First-principles data

Calculations on the (110) surface of xenotime-type HoAsO₄ (5.0 Å thick film) with HSE yield an ionization potential (IP) of 8.80 eV. With r2SCAN+rVV10+SOC, we obtain for yavapaiite-type SrGeP₂O₈ in C2/m a calculated maximum gap around the Fermi energy of 5.223 eV and a calculated HOMO-LUMO energy gap ΔE_HL of 5.223 eV. With WC, we obtain for the (001) surface of SnCu₈ in I4/mmm (3.7 Å thick film) (remark: doubtful) a work function φ of 4.38 eV. Calculations on a W-on-Mo substitution (next to 3 S and 3 Se) in MoTaS₃Se in P1 (1 out of 4) with r2SCAN+rVV10 (remark: doubtful: it includes the strain energy of another functional's geometry) yield a substitution energy of 0.33 eV. With r²SCAN, we obtain for a (10-10)-oriented film of Bi₂Ti₆P (~12 Å thick, indexed on the ordered crystal's axes, outermost Ti replaced by Sc) an electronic DOS in a window of about ±0.2 eV centered on the Fermi energy of 0.667 states/eV per atom, a degree of spin polarisation around E_F of 11.01 % and a maximum local spin moment of 0.557 μ_B. With r²SCAN, we obtain for a two-dimensional (2D) nanosheet of CrPS₃Te in C2/m (2-layer slab) an electron affinity of 5.06 eV. With HSE, we obtain for a neutral O vacancy (4-fold site) in LiO2 in P21/c (24-atom cell) (remark: doubtful: the cells may be in different spin or electronic states, so their differences needn't come from the stated change) a calculated maximum gap around the Fermi energy of 3.399 eV and a calculated HOMO-LUMO energy gap ΔE_HL of 0.881 eV. Calculations on the (110) surface of CuRh₄ in I4/m (12.6 Å thick film) with HSE yield an electronic DOS in a window of about ±0.2 eV centered on the Fermi energy of 0.849 states/eV per atom. Calculations on Ga₄Ir₃La₂Mg in P-4m2 with PET-OMAD-S (machine-learned potential) yield an atomic volume of 19.1 A^3/atom. With BEEF-vdW, we obtain for the (11-20) surface of CaNbO3 in R3c (5.6 Å film) (remark: doubtful: it includes the strain energy of another functional's geometry) a surface energy of 1.11 J m-2. With r²SCAN, we obtain for Co substituting for Rh in Ru5Rh2Al7 in P2/m (1 in 4) an a of 6.650 Å, a unit-cell parameter b of 2.969 Å, a c-axis length of 9.394 Å, an average bond length at the dopant site (8 nearest neighbors) of 2.553 Å and a change in average atomic volume of -0.836 %. With HSE, we obtain for a (001) film of IrNiO4 (about 10 Å thick (on the ordered crystal's own axes), with N for the outermost O) (remark: doubtful) an electron affinity of 5.79 eV. Calculations on a neutral Rh vacancy in AlCuPdRh in F-43m (32-atom supercell) with GGA-PBEsol yield an electronic DOS in a window of about ±0.4 eV centered on the Fermi energy of 0.325 states/eV per atom. Calculations on the (110) surface of CoMn₃ in P4/mmm (3.9 Å thick film) with GGA-PBEsol (remark: doubtful) yield a net magnetic moment μ of 1.08 μB/atom. With GGA-PBEsol, we obtain for the (11-20) surface of K₃Cl₂I in P-3m1 (11.4 Å thick film) an electron affinity of 1.61 eV. Calculations on Ca substituting for Rh in TiRh3 in Pm-3m (1 in 24) with HSE yield an electronic DOS in a window of about ±0.4 eV centered on the Fermi energy of 0.572 states/eV per atom. Calculations on a Se-on-F substitution in GaRbCs₂F₆ in Fm-3m (1 out of 18) with SevenNet-l3i5+D3(BJ) (machine-learned potential) yield a substitution energy of 5.44 eV. With mBEEF, we obtain for an In-on-Ga substitution in GaMg in P-6m2 (1 out of 18) (remark: doubtful) an electronic DOS in a window of about ±0.4 eV centered on the Fermi energy of 0.337 states/eV per atom. Calculations on a neutral Cu vacancy (site 3 of 3) in Al₂Cu₃Ag in P3m1 (54-atom supercell) with GGA-PBEsol yield an electronic DOS in a window of about ±0.4 eV centered on the Fermi energy of 0.304 states/eV per atom. With GGA-PBEsol, we obtain for the (0001) surface of AlTaSi in P3₂12 (6.7 Å thick film) a calculated E_g of 0.00 eV. Calculations on a (100)-oriented film of Ni₄Co₄Mn (~11 Å thick, indexed on the ordered crystal's axes, outermost Ni replaced by Pd) with GGA-PBEsol yield a work function φ of 4.66 eV. Calculations on Zn₂CdBeS₄ in Cm with GGA-PBEsol yield a heat of formation of -0.79 eV per atom. With GGA-PBEsol, we obtain for BiNbTi₂Zr₄ in Amm2 a K_0 of 108 GPa. Calculations on In2Te5(II) in C2/c with rVV10 (remark: doubtful) yield a hole effective mass m_h* harmonically averaged over directions of 0.666 mₑ.